[r2SCAN+rVV10] Rb2(IO3)(NO3) in Cm: E_f = -1.07 eV atom⁻¹
[HSE] SrSnO3 in Imma: E_f = -2.27 eV atom⁻¹
[r²SCAN] Bi2HgSn2F4 in I4/mmm: E_f = -1.45 eV atom⁻¹
[r²SCAN] spinel MgSc2S4: E_f = -2.06 eV atom⁻¹
[GGA-PBE] KCu4P2 in R-3m: E_f = -0.21 eV atom⁻¹
[r²SCAN] CsCaPd2H4 in P4/mmm: E_f = -0.46 eV atom⁻¹
[GGA-PBEsol] LiMgCdSn in F-43m: E_f = -0.23 eV atom⁻¹
[r²SCAN] TaVH3 in P4/nmm: E_f = -0.16 eV atom⁻¹
[r²SCAN] Nb2CN in Pmmn: E_f = -0.90 eV atom⁻¹
[r2SCAN+rVV10] Hf3Hg2B4 in P-6m2: E_f = -0.75 eV atom⁻¹
[r²SCAN] SrPbTi2O6 in Pmc21: E_f = -2.99 eV atom⁻¹
[r²SCAN] SrGa6 in Cmmm: E_f = -0.24 eV atom⁻¹